Simulation summary

Task: estimate the HSE06@PBE result for a thin (110)-oriented layer of BPC2 (approximately 11 Å in thickness, {112}-oriented in the parent tetragonal frame, indium in place of the outermost boron).
Answer: conduction band minimum below the vacuum level 4.21 eV